Calculations on La6Rh3Sn (P21/m, #11) with r2SCAN yield a DOS at E_F with SOC of 0.74 per eV per atom.
Calculations on BaCuSn3 (I4mm, #107) with r2SCAN yield an imaginary part of the interband dielectric function at 0.5 eV of 42, an imaginary part of the interband dielectric function at 0.75 eV of 52, an imaginary part of the interband dielectric function at 1 eV of 27, an imaginary part of the interband dielectric function at 1.25 eV of 23, an imaginary part of the interband dielectric function at 1.5 eV of 26 and an imaginary part of the interband dielectric function at 2 eV of 22.
With r2SCAN, we obtain for La2HfZrPt2 (Ibam) an intraband plasma frequency of 4.05 eV, a root-mean-square Fermi velocity of 4.63 ×10⁵ m/s, a ρλ of 14.4 ×10⁻¹⁶ Ω m², a minimum plasma energy ħω_p of 3.85 eV, a ħω_p (max) of 4.40 eV and a resistivity × MFP along the best axis of 12.5 ×10⁻¹⁶ Ω m².
Calculations on Sc2AgGa2 (P4/mbm) with r2SCAN yield an intraband plasma frequency of 3.62 eV, a root-mean-square Fermi velocity of 3.96 ×10⁵ m/s, a ρλ of 15.7 ×10⁻¹⁶ Ω m², a minimum plasma energy ħω_p of 3.45 eV, a ħω_p (max) of 3.95 eV and a resistivity × MFP along the best axis of 12.5 ×10⁻¹⁶ Ω m².
Calculations on Cs3Ag2InF9 (P-3m1) with r2SCAN yield an intraband plasma frequency of 0.76 eV, a root-mean-square Fermi velocity of 1.51 ×10⁵ m/s, a ρλ of 139 ×10⁻¹⁶ Ω m², a minimum plasma energy ħω_p of 0.52 eV, a ħω_p (max) of 0.85 eV and a resistivity × MFP along the best axis of 115 ×10⁻¹⁶ Ω m².
With r²SCAN+rVV10, we obtain for Sr(OH)Cl·4H2O (P-1) an elastic constant C24 of 0.9 GPa, an elastic constant C25 of -0.7 GPa, an elastic constant C26 of 2.0 GPa, an elastic constant C34 of 0.7 GPa, an elastic constant C35 of -9.2 GPa and an elastic constant C36 of 2.0 GPa.
Calculations on ScTeI (Pmmn, #59) with r²SCAN+rVV10 yield a ⟨V_Bader⟩(Sc) of 11.6 Å^3, a ⟨V_Bader⟩(Te) of 42.2 Å^3 and a ⟨V_Bader⟩(I) of 47.0 Å^3.
With r²SCAN+rVV10, we obtain for RbBa4P3O (I4/mcm, #140) a first-order pressure coefficient of the electronic gap of -27.5 meV/GPa, a calculated hydrostatic deformation potential of the gap (dE_g/dlnV) of 0.95 eV, a calculated change in the smallest direct energy gap per unit volumetric strain of -0.10 eV and an incompressibility K of 34.6 GPa.